Simulation summary

We ran r2SCAN on Sn for Si in plane 4 (site 3, with 4 Si as neighbours) at a contact of amorphous Ni0.50Si0.50 on Si, sample 4 and found that its volume change on adding the dopant is 7.19 Å3, its energy left over after taking out the dopant atom is 0.00092 eV and its abs(ΔV) remaining after removal of the dopant is 0.16 Å3. When chemisorbed O on 1 ML Pd/Au(111) after dosing 1 L of O$_{2}$ at 700 K is calculated with the mean of r²SCAN and BEEF-vdW, the differential E$_{ads}$(O) at final coverage is -1.39 eV and the E$_{ads}$,avg(O) is -1.36 eV.